Calculated properties

* cubic Mg-Sc-Rh-Zn compound MgScRhZn (F-43m), (110) facet, t_film = 9.0 Å: MACE-MPA-0 (machine-learned potential) surface energy 1.08 J/m²
* orthorhombic Co-Ni-Cu-Al compound CoNi3Cu2Al6 (Amm2), Pb-on-Al substitution (next to 6 Al, 2 Cu and 6 Ni), 1 in every 12 substituted: r²SCAN lattice constant a 2.901 Å, lattice constant b 5.960 Å, lattice constant c 17.33 Å, mean distance from the doped site to its 14 nearest neighbours 2.790 Å, change in volume per atom 3.986 %
* Ni9In2Sb (P4/mmm): SOGGA density of states within about 0.4 eV of the Fermi level 1.073 states/eV per atom, spin polarisation near the Fermi level -10.55 %, largest spin moment on one atom 0.150 μB
* trigonal BaPdSbO6 (P312): HSE06 density of states within about 0.2 eV of the Fermi level 0.507 states/eV per atom
* tetragonal Ag-Cu compound Ag9Cu (P4/mmm), (101) facet, t_film = 11.3 Å: HSEsol work function 4.15 eV
* NaCl-type ErS, (001) facet, t_film = 10.9 Å: PBEsol (remark: not the ground state) spin polarisation near the Fermi level -94.58 %, largest spin moment on one atom 2.375 μB
* CdHg3Te4 (Pmn21), Bi substituting for Te (site 2 of 3), 1 in 16: r²SCAN substitution energy 1.47 eV
* Zr4Ni3PdBi4 (Fmm2): rev-vdW-DF2 volume 22.7 Å³ per atom